hybrid DFT (HSE06) gives an O vacancy (charge +1; the missing O was bonded to 1 In, 1 Ga and 1 Zn; nearest metals In at 2.3 Å, Zn at 2.6 Å, Zn at 2.8 Å, Ga at 2.9 Å and In at 3.1 Å) in InGaZnO4 (amorphous, low density, 5.24 g/cm³) (remark: not checked against measurements; a learned potential made the glass; it may ionize in a larger cell) an E_q − ½(E_(q−1) + E_(q+1)) (> 0: charge state q never stable) of 0.26 eV.